The reaction Si-O + HBr → Si-Br + H-O of one molecule with one Si-O bond in porous OSG (SiCOH) with CH3/Si = 2/3 (Si27C18O45H54 cell) (at one 1.62 Å bond picked as typical, with the attacked Si bonded to 3 O and 1 C, and the leaving O to 2 Si at an angle of 141° to the bond) was studied in r²SCAN on r²SCAN+rVV10 geometries (remark: not checked against measurements; the glass is a bond-switching model), where its reactant complex energy with respect to the isolated molecule and the empty glass equals -0.20 eV. P21/c Hf0.5Zr0.5O2 with 6.25% of the cations replaced by In and 6.25% by Ta (stress-free, one quasi-random Hf14Zr14In2Ta2O64 cell) was studied in r²SCAN+rVV10 (remark: not checked against measurements), where its Hill average of the bulk modulus, KH equals 176 GPa and its Hill-averaged shear modulus equals 95 GPa.